## MgCd7Te8 (#121), point defect In_Cd (site 3 of 3), sublattice concentration 1/14
HSE06 results
calculated maximum gap around the Fermi energy: 1.302 eV
calculated HOMO-LUMO gap: 0.000 eV

## AgCl (R3m), Zn substituting for Ag (site 1 of 4), 1 in 16
HSE06 results
calculated maximum gap around the Fermi energy: 2.357 eV
calculated HOMO-LUMO gap: 0.000 eV
lab value: undoped AgCl (rock-salt, Fm-3m): band gap 3.2 eV (300 K, indirect)

## Na2TaBiO6 (#146), point defect Mo_Ta, x_Mo = 25%
TASK results
calculated maximum gap around the Fermi energy: 1.344 eV
calculated HOMO-LUMO gap: 0.000 eV

## Pb3CdSn2Se6 (#1), point defect Bi_Pb (site 1 of 3), sublattice concentration 1/6
r2SCAN results
calculated maximum gap around the Fermi energy: 0.410 eV
calculated HOMO-LUMO gap: 0.000 eV